First-principles data

r2SCAN meta-GGA run on O vacancy close to the Ge(001)/Al2O3 interface, 0.6 Å deep in amorphous Al2O3, measured from interface 2, the lower (001) face of Ge, at a site with 1 Al and 2 Ge nearest neighbours (remark: one site in one model; includes a wider rearrangement of the stack; not converged with the cell's size; the same calculation in HSE06 missed its lab check) finished: Hubbard U of the defect level, U_eff, with q = -1 as the middle charge state = -1.20 eV
TASK run on interstitial H near Si3N4 on polar GaN faces, interface 1: Ga-face GaN(0001)/Si3N4, 2.3 Å into GaN, coordination: 1 N (q = +1), 2 Ga (q = -1) (remark: one site in one model; the same calculation in HSE06 missed its lab check) finished: Hubbard U of the defect level, U_eff, with q = 0 as the middle charge state = -2.09 eV